Computed values

* AuAlSSe in #9: PBEsol directional harmonic mean hole mass ⟨1/mh*⟩⁻¹ 0.357 m₀
* PbZnTe2 in P-6m2: PBE+D3(BJ) directional harmonic mean hole mass ⟨1/mh*⟩⁻¹ 0.448 m₀
* ordered Cd0.5Zn0.5O in #166, keeping the MgZnO2 lattice: PBEsol directional harmonic mean hole mass ⟨1/mh*⟩⁻¹ 0.668 m₀
* Ga5AlAs6 in Cm, +1% biaxial strain in the (001) plane: PBE (remark: doubtful: the gap is so narrow that the bands may be inverted) directional harmonic mean hole mass ⟨1/mh*⟩⁻¹ 0.052 m₀
* Zn2SnO4 in #55, (001)-plane biaxial strain: +0.5%: r2SCAN (remark: doubtful) directional harmonic mean hole mass ⟨1/mh*⟩⁻¹ 2.321 m₀
* Sr3PCl3 in #221: PBE directional harmonic mean hole mass ⟨1/mh*⟩⁻¹ 0.416 m₀
* La3NaAu2O6 in #12: PBEsol (remark: doubtful) directional harmonic mean hole mass ⟨1/mh*⟩⁻¹ 1.879 m₀
* ordered Mg0.5Zn0.5F2 in #65: PBE+D3(BJ) (remark: doubtful) directional harmonic mean hole mass ⟨1/mh*⟩⁻¹ 2.115 m₀
* orthorhombic tridymite (SiO2) in #20: SCAN (remark: doubtful) directional harmonic mean hole mass ⟨1/mh*⟩⁻¹ 2.422 m₀
* ordered Cd0.25Zn0.75S in #156, +2.4% strain along [1-100], no Poisson relaxation: PBEsol directional harmonic mean hole mass ⟨1/mh*⟩⁻¹ 0.456 m₀, strain energy Es 3.962 meV/atom, σ_uniaxial (tensile > 0) 2.549 GPa
* MgPb2TeO6 in #225, +1.5% biaxial (001) strain at constant perpendicular cell length: PBEsol (remark: doubtful) directional harmonic mean hole mass ⟨1/mh*⟩⁻¹ 1.557 m₀
* NaLaHf2O6 in P4/mmm: PBE (remark: doubtful) directional harmonic mean hole mass ⟨1/mh*⟩⁻¹ 1.420 m₀
* Sr2HfTiO6 in #123, at a pressure of 10 GPa: RPBE (remark: doubtful) directional harmonic mean hole mass ⟨1/mh*⟩⁻¹ 1.221 m₀
* Pb5S2Se2Te in #38: PBE (remark: doubtful: the gap is so narrow that the bands may be inverted) directional harmonic mean hole mass ⟨1/mh*⟩⁻¹ 0.195 m₀
* Sr2LuNbO6 in P4/mmm: LDA (remark: doubtful: the gap is so narrow that the bands may be inverted) directional harmonic mean hole mass ⟨1/mh*⟩⁻¹ 0.633 m₀
* Na2SiO3 in #36, (010)-plane biaxial strain: -1%: WC (remark: doubtful) directional harmonic mean hole mass ⟨1/mh*⟩⁻¹ 3.247 m₀